First-principles data

According to transition-state theory with Eckart tunneling on ωB97M-V//ωB97X-D3(BJ), the gas-phase reaction Hf(CH3)2Cp2 + SiH3OH → Hf(OSiH3)(CH3)Cp2 + CH4 (second reactant: a molecular model of a lone silanol, in its smallest model; surface modeled: silica) (remark: not checked against measurements) has a decadic logarithm of the fraction of reactive collisions in the infinite-pressure limit at 100 °C of -9.2, a decadic logarithm of the fraction of reactive collisions in the infinite-pressure limit at 200 °C of -8.7, a decadic logarithm of the fraction of reactive collisions in the infinite-pressure limit at 300 °C of -8.4 and a decadic logarithm of the fraction of reactive collisions in the infinite-pressure limit at 400 °C of -8.2. At the PBEsol level, (Na, Y)-codoped w-ZnO with Na on 8.33% and Y on 8.33% of cation sites (0 GPa, Zn40Na4Y4O48 quasirandom supercell, single configuration) (remark: not checked against measurements) shows a lattice parameter a of 3.313 Å and a c-axis length of 5.221 Å.